Simulation summary

With N12, we obtain for Sc2VNiO6 (space group P2_1/c, no. 14) a total magnetic moment per atom of 0.21 μB per atom.
Calculations on FeMoO4Cl (space group P4/nmm, no. 129) with sX-LDA yield a total magnetic moment per atom of 0.00 μB per atom.
With PBEsol, we obtain for Co5Ni3Ru2 (space group Amm2) a total magnetic moment per atom of 0.89 μB per atom.
With optB86b-vdW, we obtain for NbReS3Se (space group P3m1, no. 156) a total magnetic moment per atom of 0.12 μB per atom.
With mBJ, we obtain for Li2FeO4 (space group Cmcm, no. 63) (remark: not the ground state) a total magnetic moment per atom of 0.29 μB per atom.
With PBEsol, we obtain for NiCu (space group C2) a total magnetic moment per atom of 0.09 μB per atom.
Calculations on Ba2LaRuO6 (space group R-3) (+1% uniaxial strain along [0001]) with MGGAC yield a total magnetic moment per atom of 0.30 μB per atom.
Calculations on CuSiO3 (space group Pmma, no. 51) with HSE06+D3(BJ) (remark: not the ground state) yield a total magnetic moment per atom of 0.20 μB per atom.